Computed values

According to HSE06, Y2RuGe (P21/m) has a calculated band gap of 0.0 eV.
At the r²SCAN level, Y3ScSi2C (Immm) shows an interband ε2 (3 eV) of 9.2 and an interband ε2 (5 eV) of 6.9.
At the r2SCAN+rVV10 level, CuVO(SeO3)2 (P21/c) shows an energy of formation of -1.3 eV per atom.
At the HSE06 level, Ba2PaIrS6 (Fm-3m) shows a calculated least direct gap of 2.31 eV, a calculated band gap with spin-orbit coupling of 2.07 eV and a calculated least direct gap with spin-orbit coupling of 2.21 eV.
According to r2SCAN+U shifted to the HSE06 gap, Co2P2O7 (P-1) has a refractive index at long wavelengths of 1.73, an electronic permittivity of 2.98, a refractive index at 589 nm of 1.74, a birefringence at long wavelengths of 0.025, a birefringence at 589 nm of 0.027 and a Abbe number of 59.
According to r²SCAN, VMnRuGa (F-43m) has a largest spin moment within a sphere of 3.08 μB.
At the r²SCAN level, BiNiTe (Pmn21) shows a volume of 23 Å³ per atom.
At the r²SCAN level, La2MgAu4Ga3 (P-4m2) shows a mean Bader charge (La) of 1.63 e, a mean Bader charge (Mg) of 1.52 e, a mean Bader charge (Au) of -1.37 e and a mean Bader charge (Ga) of 0.22 e.
At the r2SCAN+rVV10 level, CsBa2PaS5 (Immm) shows an energy of formation of -2.1 eV per atom.
At the r²SCAN level, EuHg3 (P63/mmc) shows a net moment of 0.0 μB per atom.
According to r²SCAN, YbH2 (P63/mmc) has an electrons per atom (filled shells, Yb 5d) of 1.7, a band centre from the Fermi level (filled shells, Yb 5d) of -4.99 eV, an electrons per atom (filled shells, Yb 4f) of 13.8, a band centre from the Fermi level (filled shells, Yb 4f) of -0.53 eV, an electrons per atom (filled shells, H 1s) of 1.1 and a band centre from the Fermi level (filled shells, H 1s) of -5.36 eV.
According to r²SCAN, Sc6CoGa2 (P-62m) has a permittivity at 633 nm (ε1) of 0.62 and a permittivity at 633 nm (ε2) of 17.
According to r²SCAN, Cs2YF5 (P4/mmm) has a field gradient Vzz (Cs) of -3.92 ×10²¹ V/m², a field gradient's asymmetry (Cs) of 0.42, a quadrupole coupling size (Cs) of 0.326 MHz, a highest NQR line (Cs) of 0.068 MHz, a field gradient Vzz (Y) of 6.88 ×10²¹ V/m² and a field gradient's asymmetry (Y) of 0.00.
According to r²SCAN, LaCH (C2/m) has a unscreened plasma energy of free electrons of 3.04 eV, a least unscreened plasma energy over polarisations of 2.06 eV, a lowest plasmon of 2.68 eV, a width of clear window above plasmon of 0.11 eV, a plasmonic quality −ε1/ε2 at 633 nm of 0.42 and a sunlight absorbed by an opaque piece of 53 %.
At the r²SCAN level, BaMgZnSn2 (I-4m2) shows a quadrupole coupling size (Mg) of 3.37 MHz, a highest NQR line (Mg) of 1.01 MHz, a field gradient Vzz (Zn) of -1.19 ×10²¹ V/m², a field gradient's asymmetry (Zn) of 0.00, a quadrupole coupling size (Zn) of 3.52 MHz and a highest NQR line (Zn) of 1.06 MHz.
At the r2SCAN+rVV10 level, AgGaTe2 (P21/c) shows an elastic constant (C11) of 85.1 GPa, an elastic constant (C12) of 29.3 GPa, an elastic constant (C13) of 35.2 GPa, an elastic constant (C22) of 54.6 GPa, an elastic constant (C23) of 30.5 GPa and an elastic constant (C33) of 71.8 GPa.